r²SCAN+rVV10 run on Cu3TaTe3Se (0001) surface [R3m], outermost layer 3 Cu, subsurface Se finished: work function = 5.55 eV
DFT-r2SCAN run on Ta3S5 [P1], (001) surface, ending in S over S and Ta finished: work function = 5.52 eV